We ran PBE0-D3(BJ) on the gas-phase reaction Ir(Me-amd)(C2H4)2 + NH3 → Ir(NH2)(C2H4)2 + HMe-amd (Me-amd: N,N'-dimethylacetamidinato) (remark: not checked against measurements) and found that its enthalpy change of the reaction at 298 K is 135.9 kJ mol⁻¹ and its entropy of reaction at 298 K and 1 bar is 36 J/(mol K).
We ran ωB97M-V//PBE0-D3(BJ) in PySCF on the gas-phase reaction SiH2Cl2 + H2O → SiH2Cl(OH) + HCl and found that its enthalpy change of the reaction at 298 K is -8.9 kJ mol⁻¹.
We ran CCSD(T)//PBE0-D3(BJ) on the gas-phase reaction InCl2(NMe2) → InHCl2 + MeN=CH2 (remark: not checked against measurements) and found that its enthalpy change of the reaction at 298 K is 94.4 kJ mol⁻¹.
When the gas-phase reaction cyclo[CH(SiI3)CHCHCHCH] → cyclo[CHCHCHCHCHI] + SiI2 is calculated with rev-vdW-DF2//PBE0-D3(BJ) (remark: not checked against measurements), the molar reaction enthalpy at 298 K is 244.0 kJ mol⁻¹.
When the gas-phase reaction GaCl2(NiPr2) → GaCl2(NHiPr) + propene is calculated with ωB97M(2)//PBE0-D3(BJ) (remark: not checked against measurements), the enthalpy change of the reaction at 298 K is 70.9 kJ mol⁻¹.
We ran optB88-vdW//PBE0-D3(BJ) on the gas-phase reaction Al(CH3CH(CH3)O)(N(CH3)2)2 → Al(N(CH3)2)2 + CH3CH(CH3)O (remark: not checked against measurements) and found that its molar reaction enthalpy at 298 K is 458.0 kJ mol⁻¹.
When the gas-phase reaction MoO2(tBu-amd)2 + H2 → MoO2H(tBu-amd) + HtBu-amd (tBu-amd: N,N'-di-tert-butylacetamidinato) is calculated with ωB97M(2)//PBE0-D3(BJ) (remark: not checked against measurements), the enthalpy change of the reaction at 298 K is 57.8 kJ mol⁻¹.
When the gas-phase reaction SiBr4 + HF → SiFBr3 + HBr is calculated with r2SCAN-D4//PBE0-D3(BJ), the enthalpy change of the reaction at 298 K is -56.5 kJ mol⁻¹.
We ran r2SCAN-D4//PBE0-D3(BJ) on the gas-phase reaction BiH2(OSiMe3) → BiH + SiMe3(OH) (remark: not checked against measurements; spin-orbit coupling is treated only roughly) and found that its enthalpy change of the reaction at 298 K is 10.2 kJ mol⁻¹.
We ran PBE0-D3(BJ)//ωB97X-D3(BJ) on the gas-phase oxidative addition Ru(CH3)Cp(CO) + SiH4 → RuH(SiH3)(CH3)Cp(CO) (remark: the same calculation in ωB97M-V missed its lab check on transition metals' reaction enthalpies; the bond is only partly broken in the product) and found that its ΔH of reaction at 298 K is -158.3 kJ mol⁻¹.
When the gas-phase oxidative addition Ru(C2H5)Cp(CO) + CH3CH2I → Ru(C2H5)2CpI(CO) is calculated with PW6B95-D3(BJ)//ωB97X-D3(BJ) (remark: the same calculation in ωB97M-V missed its lab check on transition metals' reaction enthalpies), the ΔH of reaction at 298 K is -39.3 kJ mol⁻¹.
When the gas-phase reaction Ti(OEt)4 + H2O → Ti(OH)(OEt)3 + EtOH is calculated with PBE0-D3(BJ) (remark: not checked against measurements), the enthalpy change of the reaction at 298 K is 11.6 kJ mol⁻¹ and the entropy of reaction at 298 K and 1 bar is 17 J/(mol K).
We ran PW6B95-D3(BJ)//ωB97X-D3(BJ) on gas-phase ligand exchange between MoCl4 and AlH(CH3)2 to form MoHCl3 and Al(CH3)2Cl (remark: not checked against measurements) and found that its ΔH of reaction at 298 K is -62.6 kJ mol⁻¹.
We ran ωB97M-V//PBE0-D3(BJ) on the gas-phase reaction Hf(NMe2)4 → HfH(NMe2)3 + MeN=CH2 (remark: not checked against measurements) and found that its enthalpy change of the reaction at 298 K is 186.1 kJ mol⁻¹, its Gibbs energy change on reaction at 298 K and 1 bar is 139 kJ mol⁻¹, its Gibbs energy change on reaction at 500 K and 1 bar is 104 kJ mol⁻¹ and its Gibbs energy change on reaction at 700 K and 1 bar is 68 kJ mol⁻¹.
When gas-phase ligand exchange between TaF5 and SiH2Cl2 to form TaClF4 and SiH2ClF is calculated with PW6B95-D3(BJ)//ωB97X-D3(BJ) (remark: not checked against measurements), the ΔH of reaction at 298 K is -15.8 kJ mol⁻¹.
We ran optB88-vdW//PBE0-D3(BJ) on the gas-phase reaction Al(EtCp)(CH3)2 → Al(CH3)2 + EtCp (remark: not checked against measurements) and found that its molar reaction enthalpy at 298 K is 298.6 kJ mol⁻¹.
We ran ωB97M(2)//PBE0-D3(BJ) on the gas-phase reaction SiH3(NSi2H6) → SiH(NSi2H6) + H2 (NSi2H6: disilylamido) and found that its enthalpy change of the reaction at 298 K is 174.4 kJ mol⁻¹.
When the gas-phase reaction Al(iPr)3 + HF → Al(iPr)2F + C3H8 is calculated with PBE0-D3(BJ), the enthalpy change of the reaction at 298 K is -202.7 kJ mol⁻¹ and the entropy of reaction at 298 K and 1 bar is 25 J/(mol K).
When the gas-phase reaction Ge(NiPr2)4 → GeH(NiPr2)3 + iPrN=CMe2 is calculated with ωB97M(2)//PBE0-D3(BJ) (remark: not checked against measurements), the enthalpy change of the reaction at 298 K is 13.4 kJ mol⁻¹.
We ran CCSD(T)//PBE0-D3(BJ) on the gas-phase reaction Al(iPr-amd)(CH3)2 → Al(CH3)2 + iPr-amd (iPr-amd: N,N'-diisopropylacetamidinate) (remark: not checked against measurements) and found that its molar reaction enthalpy at 298 K is 511.0 kJ mol⁻¹.
We ran PBE0-D3(BJ) on the gas-phase reaction ZnH(iBu) → ZnH2 + Me2C=CH2 (remark: not checked against measurements) and found that its enthalpy change of the reaction at 298 K is 97.5 kJ mol⁻¹ and its entropy of reaction at 298 K and 1 bar is 139 J/(mol K).
We ran RPBE//PBE0-D3(BJ) on the gas-phase reaction Zn(C2H5)F → ZnF + C2H5 (remark: not checked against measurements) and found that its molar reaction enthalpy at 298 K is 259.3 kJ mol⁻¹.
We ran ωB97M(2)//PBE0-D3(BJ) on the gas-phase reaction WO2I2 + H2 → WO2HI + HI (remark: not checked against measurements) and found that its enthalpy change of the reaction at 298 K is 126.4 kJ mol⁻¹.
We ran ωB97M-V//PBE0-D3(BJ) on the gas-phase reaction PH2Ph → PH + C6H6 (remark: not checked against measurements; a structure keeps a stray imaginary mode) and found that its enthalpy change of the reaction at 298 K is 202.1 kJ mol⁻¹, its Gibbs energy change on reaction at 298 K and 1 bar is 166 kJ mol⁻¹, its Gibbs energy change on reaction at 500 K and 1 bar is 141 kJ mol⁻¹ and its Gibbs energy change on reaction at 700 K and 1 bar is 117 kJ mol⁻¹.